Calculated properties

We ran G0W0 with the Bethe-Salpeter equation (from r2SCAN) on Mg2Ge3O8 (space group P4_332) and found that its computed optical gap by G0W0 and the Bethe-Salpeter equation is 5.99 eV, its energy of the lowest direct exciton by G0W0 and the Bethe-Salpeter equation is 6.02 eV and its computed binding energy of the exciton that the optical gap counts is 0.46 eV.
We ran r2SCAN+rVV10 on the (100) Ga5As3Se3 surface (space group Pmm2) and found that its surface energy is 0.70 J/m2.
We ran r2SCAN on Y3Co8Sn4 (space group P6_3mc) and found that its volume is 17.1 Å³/atom.
When Mg3Ti2O7 (space group Cmc2_1) is calculated with HSE06, the magnetic moment is 0.00 μB/atom.
When Na2Ni7O14 (space group P-1) is calculated with r2SCANh, the formation energy is -1.14 eV/atom.
When the (11-20) BiSb3Se6 surface (space group R3m) is calculated with r2SCAN+rVV10, the surface energy is 0.49 J/m2.
When monoclinic Nb6C5 (space group C2/m) is calculated with r2SCAN, the density is 7.62 g/cm³, the energy above competing phases is -66 meV/atom, the cohesive energy is 7.66 eV/atom and the states at Fermi level is 0.36 per eV per atom.
We ran r2SCAN+rVV10 on YNi2Si2 (space group I4/mmm) and found that its ratio of the second-greatest to the greatest of the three principal plasma energies is 0.78, its share of sunlight that a flat surface absorbs is 42 %, its transmittance of daylight through a film 10 nm thick is 43 %, its plasmonic quality −ε1/ε2 at 633 nm is 0.13, its reflectance at 633 nm is 48 % and its contrast of the reflectance between polarisations at 633 nm is 10 points.
When garnet-type Cd3Ga2Ge3O12 is calculated with r2SCAN, the computed Kane energy of the transition across the least direct gap is 0.00 eV.
When the (231) FePd4 surface (space group I4/m) is calculated with r2SCAN, the work function is 4.71 eV.
When Sc5GeTe4 (space group C2/m) is calculated with r2SCAN+rVV10, the shear modulus is 42 GPa and the Young's modulus is 105 GPa.
When TiV15O24 (space group P1) is calculated with r2SCAN+U with the gap of HSE06, with independent particles, the film's extinction coefficient k at 365 nm is 0.41 and the film's refractive index n at 365 nm is 2.15.
When YCo2Ga3 (space group Cmcm) is calculated with r2SCAN+DMFT at 600 K with a fixed double counting, the daylight transmittance of a metal's 10 nm film by DMFT is 27 %, the paramagnet's gap in DMFT's optics is 0.0 eV, the weight of the conductivity under 0.5 eV by DMFT, as a share of the bands' is 91 %, the absorption coefficient at 5000 nm by DMFT is 30.0 per μm, the reflectance at 5000 nm by DMFT is 87 % and the solar absorptance of a flat surface by DMFT is 46.8 %.
We ran r2SCAN on V7Pt (space group Im-3m) and found that its bulk modulus is 219 GPa.
We ran HSE06 on GeSiS4 (space group I-4) and found that its computed band gap is 3.57 eV.
When pyrite-type CdSe2 (space group Pa-3) is calculated with strained cells' stresses (r2SCAN+rVV10), the longitudinal modulus, as AMSET was given it is 91 GPa.
When Ag3BiTe4 (space group C2/m) is calculated with r2SCAN+rVV10, from the optical spectrum, the plasma energy of the free electrons is 3.52 eV.
When ScHf5N5 (space group C2/m) is calculated with r2SCAN, the phonon-limited resistivity at 300 K along the best direction is 30.04 μΩ cm.
When TmAgW2O8 (space group I-4) is calculated with r2SCAN, the density is 8.48 g/cm³ and the energy above competing phases is 30 meV/atom.
When Hf2GaN (space group P6_3/mmc) is calculated with Boltzmann equation in r2SCAN+rVV10 (remark: without scattering by electrons; metallic, and in good metals electrons carry most of the heat; the lattice part leaves out scattering by electrons, so may be too high), the electronic thermal conductivity by Wiedemann Franz at 300 K (r2SCAN) is 33.00 W/(m K), the ratio of the best direction's lattice thermal conductivity to the worst's at 300 K by the Boltzmann equation in r2SCAN is 1.42, the lattice thermal conductivity in its worst direction at 300 K by the Boltzmann equation in r2SCAN is 10.22 W/(m K) and the mean lattice thermal conductivity in r2SCAN with dispersion forces at 300 K is 13.1 W/(m K).
When Sc2Ge2O7 (space group Fd-3m) is calculated with G0W0 with spin-orbit coupling, the computed band gap is 6.44 eV.
We ran r2SCAN+rVV10 on BaLa3Se4 (space group R-3m) and found that its volume is 29.8 Å³/atom.
When CdSiN2 (space group Pna2_1) (temperature: 300, mass of: Cd, mass: 24.3) is calculated with Boltzmann equation in r2SCAN+rVV10, with Cd's mass set to 24.3, the share of the heat-carrying phonons' scattering that is by four-phonon collisions at 300 K by the Boltzmann equation in r2SCAN, with one element's mass changed is 2.8 %, the free path beyond which half of the heat is carried at 300 K by the Boltzmann equation in r2SCAN, with one element's mass changed is 218.3 nm, the lattice thermal conductivity along a at 300 K by the Boltzmann equation in r2SCAN, with one element's mass changed is 37.19 W/(m K), the lattice thermal conductivity along b at 300 K by the Boltzmann equation in r2SCAN, with one element's mass changed is 44.59 W/(m K) and the lattice thermal conductivity along c at 300 K by the Boltzmann equation in r2SCAN, with one element's mass changed is 43.35 W/(m K).
We ran r2SCAN on TiSnSi (space group C2/c) and found that its density is 6.07 g/cm³, its energy above competing phases is 350 meV/atom, its cohesive energy is 4.38 eV/atom and its states at Fermi level is 0.38 per eV per atom.